Calculated properties

- Sn2GeSSe5 (space group P3m1): HSE06+D3(BJ) average electron effective mass 0.39 mₑ
- ScGa2Cu3O6 (space group C2/m): DFT-r2SCAN average electron effective mass 0.58 mₑ